Simulation summary

Ti3N2S (P6_3/mmc) by DFT (r2SCAN) => bulk modulus K 225 GPa
Ba2Pt5P (I4mm) by DFT (r2SCAN) => bulk modulus K 114 GPa
Cu6Zn3Ga (P21/m) by DFT (r2SCAN) => bulk modulus K 139 GPa
LaNiBN (P4/nmm) by DFT (r2SCAN) => bulk modulus K 158 GPa